Compound  Space group  Theory  Result
Te2Se  C2  optB86b-vdW  total magnetic moment per atom 0.0 μB/atom
ScTi2B4C  R-3m  PBEsol  E$_f$ -1.0 eV per atom